We ran PBEsol on an atomically thin sheet of SnSSe (on the lattice of WSSe) (remark: doubtful) and found that its work function φ is 5.41 eV.

We ran PBE on MgZnHf2O6 (space group R3) and found that its crystallographic density Dx is 7.588 g/cm3 and its unit-cell edge length a is 5.371 Å.

When ordered NiS₀.₅Se₀.₅ (space group P6̄m2) is calculated with MACE-MPA-0 (machine-learned potential), the c44 is 3.25 GPa.

When Cs₂AuSbCl₆ (space group P4/mmm) (at 3 GPa) is calculated with PBE+D3(BJ) (remark: doubtful), the Fermi-level density of states is 0.133 states/eV per atom.